{"compound": "amorphous InGaZnO4 surface carrying 6.9 × 10¹⁴ OH/cm²", "system": "band of the bend of OH bonded to Ga and In (the 2nd highest in wavenumber of 3 such; one mode per cell) at the reacting site before the step O-H* + O-AlMe2* → (O)2AlMe* + CH4 (earlier: AlMe3 monomer binds at O-H and loses Me as CH4), cell area 1.2 nm²", "method": "rev-vdW-DF2", "remark": "such values missed their lab check in r2SCAN+rVV10; one small patch, and a learned potential made the glass", "harmonic vibrational frequency [cm-1]": 802}
{"compound": "polar orthorhombic (Pca21) Hf0.5Zr0.5O2 with Mg on 3.12% of the cation sites and compensating vacancies on 1.56% of the O sites", "system": "biaxially strained (+3%) (001) film, single Zr16Hf15MgO63 SQS, coherent polarization reversal, O-crossing path through Pbcm (cation planes traversed)", "method": "PBEsol", "remark": "not checked against measurements", "polarization reversal barrier [meV per formula unit]": 155.5, "energy difference between the reversed and initial states at fixed dopant positions [meV per formula unit]": 0.6, "c-axis spontaneous polarization, half the polarization change on switching [μC/cm2]": 71.6}
{"compound": "β-N4Si3", "system": "complex formed by nitrogen-site oxygen and interstitial oxygen (O_N–O_i), N sublattice position coordinated by 3 Si atoms, mean separation 1.74 Å, total spin magnetization 1 μB (charge state -2), 0 μB (charge state -3)", "method": "HISS", "remark": "one charge is never the lowest (negative U); one vibration describes it poorly; such values missed their lab check", "S (q = -2, from the q = -3 geometry)": 37, "effective phonon energy at charge -2, -2/-3 configuration coordinate [meV]": 52, "S (q = -3, from the q = -2 geometry)": 41, "effective phonon energy at charge -3, -2/-3 configuration coordinate [meV]": 44, "emission FWHM at 0 K for hole capture in charge state -3 [eV]": 0.52}
{"compound": "surface reaction SiH3N(CH3)2* → SiH2N(CH3)2* + H* on the silicon-terminated (111) face of C54-phase TiSi2 at an initial C6H6 coverage of 1.7 per nm²", "system": "surface cell area 1.82 nm²", "method": "harmonic transition-state theory on r2SCAN+rVV10//rev-vdW-DF2", "remark": "the same calculation in rev-vdW-DF2 missed its lab check on clean surfaces' barriers; any barrier to entering the layer is left out; may be too fast, as any rise to the separated fragments isn't counted", "decadic logarithm of the reactive sticking coefficient at 300 °C in the absence of blocking by the layer": 0.0}
{"compound": "gas-phase ligand exchange NbCp(CO)4 + AlCl3 → NbCl(CO)4 + AlCpCl2", "method": "transition-state theory with Eckart tunneling on r2SCAN-D4//ωB97X-D3(BJ)", "remark": "not checked against measurements; in ωB97M-V at 300 °C it's limited by the products' separation, so only an upper bound; one step's saddle wasn't found in DFT", "log10 of the bimolecular rate constant in cm³/(molecule·s) at 100 °C (high-pressure limit)": -28.6, "log10 of the bimolecular rate constant in cm³/(molecule·s) at 200 °C (high-pressure limit)": -24.3, "log10 of the bimolecular rate constant in cm³/(molecule·s) at 300 °C (high-pressure limit)": -21.6, "log10 of the bimolecular rate constant in cm³/(molecule·s) at 400 °C (high-pressure limit)": -19.9}
{"compound": "dissociation of adsorbed SiH3Cl into SiH2Cl* and H* on Si-terminated WSi2(112) (tetragonal phase) bearing 4.8 CH3 per nm²", "system": "surface cell area 1.24 nm²", "method": "harmonic transition-state theory on optB88-vdW//rev-vdW-DF2", "remark": "the same calculation in rev-vdW-DF2 missed its lab check on clean surfaces' barriers; the surface itself rearranges; the layer rearranges into a higher form than its reference, and a lower one may exist", "log10 of the forward rate constant in s⁻¹ at 200 °C": -1.2, "log10 of the forward rate constant in s⁻¹ at 300 °C": 1.2, "log10 of the forward rate constant in s⁻¹ at 400 °C": 2.8, "base-10 logarithm of the per-site reverse rate constant in s⁻¹ at 300 °C and unit coverages": 0.6, "decadic logarithm of the reactive sticking coefficient at 300 °C in the absence of blocking by the layer": -11.8}
{"compound": "beta-Ga2O3", "space_group": "C2/m", "system": "complex formed by gallium-site beryllium and oxygen-site chlorine (BeGa–ClO), charge +1, spin 1/2, on the Ga site with 4 O at a mean 1.84 Å and the O site with 3 Ga at a mean 1.91 Å, about C1 symmetry, nucleus: Ga with 4 O at 1.82 to 1.94 Å, 1.94 Å from the atom with the most spin", "method": "PBEsol on HSE06 geometries", "remark": "the sign means little, as η is near 1", "⁶⁹Ga quadrupole coupling constant [MHz]": 25.5}
{"compound": "indium zinc oxide (amorphous, 5 In per 1 Zn)", "system": "O atom (bonded to 3 In and 1 Zn at 2.01 to 2.36 Å), no defects, quench #5", "method": "HSE06 on r2SCAN geometries", "remark": "such values missed their lab check; a learned potential made the glass", "¹⁷O quadrupole coupling constant (C_Q) [MHz]": 1.77}
{"compound": "cubic zinc-blende AlN with 4.17% of the cations substituted by Ga and 4.17% by La", "system": "cell and ions relaxed to zero stress, single Al44Ga2La2N48 SQS cell", "method": "PBEsol", "remark": "not checked against measurements", "energy relative to the wurtzite phase [meV per formula unit]": 41.4}
{"compound": "rutile SnO2", "space_group": "P42/mnm", "system": "Ta on Sn's site next to Zn on Sn's site, charge +1, spin 1, about C1 symmetry, nucleus: Ta with 6 O at 1.86 to 2.09 Å, part of the defect, 4.9 Å from the atom with the most spin", "method": "PBEsol on HSE06 geometries", "remark": "not a gapped ground state in this method", "local spin population from Voronoi analysis [electrons]": -0.003}
{"compound": "SrIrO3(001)/wz-Al0.67Sc0.33N(0001)/SrIrO3(001) heterostructure in short circuit with IrO2 electrode termination at both interfaces", "system": "8 cation planes thick, ordered alloy with zigzag chains of the rarer cation, cubic perovskite SrIrO3 strained to fit the film, single domain, polarity named as it started, at the interface that the polarization points toward", "method": "r2SCAN+rVV10", "remark": "not checked against measurements; the electrode is strained by up to 5.1%; the film didn't stay uniform, so its phase and any polarization are only the starting ones; an electrode reconstructed; an interface reacted", "film–electrode spacing, measured from the outermost cations to the first electrode plane [Å]": 1.87, "out-of-plane buckling of the electrode's atomic layer adjacent to the film [Å]": 0.50, "Bader charge summed over the near half of the electrode, per interface area [e/nm²]": -5.69, "Bader atomic charge averaged over the film's outermost N atoms [e]": -2.13, "height of the film's outermost N atom relative to its last cation plane [Å]": -0.22}
{"compound": "ClF3 adsorbate on chlorinated P2_1/c HfO2(-111), 2.3 terminal and 6.9 bridging Cl nm⁻²", "system": "coverage 0.76 per nm², reacted: split into F2Cl2 (with Cl from the surface, on Hf) and F (on Hf), 1 Cl-F bond opened", "method": "rev-vdW-DF2//r2SCAN+rVV10", "remark": "not checked against measurements; other products may be lower", "adsorption energy with surface reaction, referenced to the gas-phase molecule (exothermic negative) [eV]": -1.39}
{"compound": "cubic Y2O3", "space_group": "Ia-3", "system": "F on O's site next to Si on Y's site, in its lowest form at each charge", "method": "HSE06", "remark": "not checked against measurements", "Ω_rel at q = 0 [Å³]": -1.9, "minimum dE_f/dε over defect orientations for biaxial tensile strain in the (001) plane, charge state 0 [meV/%]": -4, "maximum dE_f/dε over defect orientations for biaxial tensile strain in the (001) plane, charge state 0 [meV/%]": 41, "minimum ∂E_form/∂ε over orientations, uniaxial tension along [110] with lateral relaxation, charge state 0 [meV/%]": -64, "strain derivative of the defect formation energy for uniaxial stress along [110] (tensile strain positive), charge state 0, maximum over defect orientations [meV/%]": 97}
{"compound": "a-InGaZnO (In:Ga:Zn = 2:1:3)", "system": "Zn atom (bonded to 3 O and 1 H; to 4 O without the defect; 1.73 Å from the defect) at an O vacancy holding one H (charge -1; as H on metal; the missing O was bonded to 1 Ga and 3 Zn; nearest metals Ga at 1.8 Å, Zn at 1.9 Å, Zn at 2.5 Å, Zn at 2.9 Å and Zn at 3.3 Å)", "method": "r²SCAN", "remark": "not checked against measurements; a learned potential made the glass; it may ionize in a larger cell; metals trap two of the electrons, and in HSE06 such forms are almost never as stable as charge +1; without the cell's charged background, about 0.2 eV higher per unit of positive charge; with the core hole its sign may differ", "initial-state zinc 1s core-electron binding energy minus its mean value in the film without defects [eV]": 0.30, "defect-induced initial-state shift in the Zn 1s binding energy of the same atom [eV]": 0.65}
{"compound": "a-SiO2 of ordinary density, built by bond switching, containing one interstitial Co atom", "system": "in charge state -1, EF = (E_VBM + E_CBM)/2, averaged over the most favourable site per cell", "method": "r2SCAN+rVV10 on r2SCAN geometries", "remark": "not checked against measurements; the glass is a bond-switching model", "incorporation energy with respect to bulk Co [eV]": 4.94, "solution energy relative to a free Co atom [eV]": 0.04}
{"compound": "a-InGaZnO (In:Ga:Zn = 2:1:1)", "system": "O atom (bonded to 2 In and 1 Ga; 2.62 Å from the defect) at an O vacancy with one H 2.3 Å away (charge -1; as H on metal; the missing O was bonded to 1 In and 2 Ga; the metals nearest to the vacant site are Ga at 1.7 Å, In at 1.7 Å, Ga at 2.2 Å, Zn at 3.2 Å and In at 3.2 Å)", "method": "LAK on r2SCAN geometries", "remark": "such values missed their lab check; a learned potential made the glass; it may ionize in a larger cell; metals trap two of the electrons, and in HSE06 such forms are almost never as stable as charge +1", "¹⁷O quadrupole coupling constant (C_Q) [MHz]": 5.02}
{"compound": "N_O defect near the interface between amorphous Al2O3 and the amorphous InGaZnO4 beneath it", "system": "at a depth of 1.4 Å in amorphous Al2O3 from interface 2, 3-fold coordinated by Al", "method": "TASK", "remark": "one site in one model; the same calculation in HSE06 missed its lab check", "ε(0/-1) − E_VBM, a-InGaZnO4 [eV]": 1.27}
{"compound": "Sr,Ta-codoped polar orthorhombic Hf0.5Zr0.5O2 (Pca2₁) with 3.12% Sr and 6.25% Ta on the cation sites", "system": "fully relaxed, one Zr15Hf14Ta2SrO64 special quasirandom structure (SQS), single-domain, x_1 along the long axis and x_3 along P, with P referenced to fluorite", "method": "HSE06", "remark": "not checked against measurements", "stiffness tensor element c11 [GPa]": 343, "stiffness tensor element c22 [GPa]": 398, "stiffness tensor element c33 [GPa]": 388, "stiffness tensor element c23 [GPa]": 129, "stiffness tensor element c13 [GPa]": 98, "stiffness tensor element c12 [GPa]": 133}
{"compound": "rhombohedral Bi2Se3", "space_group": "R-3m", "system": "Na on Bi's site", "method": "HSE06", "remark": "a charge may not be stable; a further charge may be stable; this method missed its lab check", "highest stable charge state [e]": 2, "q_min (lowest stable charge state) [e]": -2}
{"compound": "wurtzite ZnO with 8.33% Be on the cation sublattice", "system": "(0001) film, 0% biaxial strain, one Zn44Be4O48 SQS, lowest-barrier unconstrained switching path found, 48 f.u.", "method": "r2SCAN+rVV10", "saddle-point volume per cation site [Å³]": 22.80, "saddle-point c/a ratio": 1.640, "calculated Eg (at the transition state) [eV]": 1.44}
{"compound": "O-vacancy defect in a-In-Si-Zn-O of metal composition In:Si:Zn = 3:1:2 (atomic)", "system": "Fermi level at the conduction band minimum (CBM), statistics over 19 possible electron trap sites", "method": "HSE06 (relaxed in HSE06)", "remark": "a learned potential made the glass; not checked against measurements", "fraction of sites for which q = +2 is the stable charge state [%]": 58, "fraction of sites for which q = 0 is the stable charge state [%]": 42}
{"compound": "the reaction Ir(MeCp)(chd)* → Ir(chd)* + (MeCp)* on Ir(111) precovered with 5.6 CO per nm²", "system": "1.61 nm² cell, chd: 1,3-cyclohexadiene", "method": "rev-vdW-DF2", "remark": "this method missed its lab check on clean surfaces' barriers; any barrier to entering the layer is left out; DFT didn't follow the whole path", "apparent activation barrier, referenced to the gas-phase reactant [eV]": -0.14}
{"compound": "a shorted capacitor of tetragonal (P4mm) PbZr0.5Ti0.5O3 (001) between Pd(001) electrodes", "system": "16 cation planes thick, ending in (Zr,Ti)O2 below and PbO above, ordered alloy, fcc Pd strained to fit the film, single domain", "method": "TASK on r2SCAN+rVV10 geometries", "remark": "not checked against measurements; sensitive to the k-mesh; sensitive to spin; an interface reacted", "Δ[(φn,top + φn,bottom)/2] between polarization states (up − down) [eV]": 0.89}
{"compound": "gaseous Ir(iPr-amd)(C2H4)", "system": "name: (N,N'-diisopropylacetamidinato)(ethylene)iridium", "method": "ωB97X-D3(BJ)", "angle between two Ir–N bonds [°]": 63}
{"compound": "Ti(CH3CH(CH2)O)(CH3CH(CH3)O) adsorbed on Si/Ti-terminated Ti5Si3(0001)", "method": "r2SCAN+rVV10//rev-vdW-DF2", "remark": "the same calculation in rev-vdW-DF2 missed its lab check; run without spin, with rev-vdW-DF2's change with spin added; the program warned about an electronic state", "formation energy referenced to solid Ti and gas-phase CH4, H2O and H2 [eV]": -0.43}
{"compound": "OH-terminated α-Al2O3(0001) with 15.3 bridging OH nm⁻²", "system": "gain peak (mostly the scissor of CH2 bonded to C and Si) in the infrared difference spectrum (after less before, reacting groups only, field normal to the surface, 20 cm-1 line width) of the step O-H* + Si(nPr)Cl3 → O-Si(nPr)Cl2* + HCl, cell area 1.4 nm²", "method": "r2SCAN+rVV10", "remark": "not checked against measurements; the product may have lower forms", "increase in IIR per cell, reported as one line of the same peak amplitude [km/mol]": 1.3}
{"compound": "scission of surface-bound Pt(CH3)2(CO) into surface-bound Pt(CH3)(CO) and CH3 on Pt(111)", "method": "harmonic transition-state theory on RPBE//rev-vdW-DF2", "log10 of the forward rate constant in s⁻¹ at 200 °C": 5.8, "log10 of the forward rate constant in s⁻¹ at 300 °C": 7.0, "log10 of the forward rate constant in s⁻¹ at 400 °C": 7.8, "base-10 logarithm of the per-site reverse rate constant in s⁻¹ at 300 °C and unit coverages": 4.2}
{"compound": "InP", "system": "indium-site titanium (TiIn), net spin moment: 0 μB for charge +1, 1 μB for charge 0", "method": "HSE06", "remark": "such values missed their lab check", "PL band width W(0 K) for electron capture by the +1 state [eV]": 0.17, "emission FWHM at 0 K for hole capture in charge state 0 [eV]": 0.17}
{"compound": "Cl-doped ZnSe (F-43m, 3.4×10²⁰ cm⁻³, 1.56% of Se sites substituted)", "system": "periodically repeated neutral dopants, lattice constants fixed at the undoped r2SCAN values, no SOC", "method": "TASK on r2SCAN geometries", "remark": "not checked against measurements", "ratio of doped to pristine band group velocity at the Fermi level, with supercell folding corrected for": 0.98, "unfolded-band spectral weight at kF [%]": 94, "Cl band character at EF [%]": 1.5, "percentage contribution of the replaced atom to the undoped band at the Fermi level [%]": 0.8}
{"compound": "4H-SiC(0001), with one OH on each top Si atom", "system": "reaction O-H* + AlMe3 → O-AlMe2* + CH4 (first ligand exchange), 0.98 nm² cell", "method": "r2SCAN+rVV10", "remark": "not checked against measurements; on the hexagonally stacked one of this polytype's two terraces", "energy change on reactant adsorption (adsorbed minus separated) [eV]": -0.84, "reaction energy from separated reactants to separated products [eV]": -2.43, "reaction energy from isolated reactants to adsorbed products (before desorption) [eV]": -2.61, "desorption energy E_des of the gaseous product [eV]": 0.18}
{"compound": "reaction Zr(C2H4)CpCl2* → ZrCpCl2* + C2H4* on Al-terminated D023-ZrAl3(110)", "method": "RPBE//rev-vdW-DF2", "remark": "this method puts whole depositions too far uphill", "reaction energy E_rxn, non-interacting separate adsorbates [eV]": -0.68}
{"compound": "the reaction Ti(N(CH3)2)2(NH2)(Cp)* → Ti(HN(CH3)2)(N(CH3)2)Cp(NH)* on N/Ti-terminated TiN(100)", "method": "optB88-vdW//rev-vdW-DF2", "remark": "this method puts whole depositions too far uphill", "reaction energy E_rxn, non-interacting separate adsorbates [eV]": 0.62}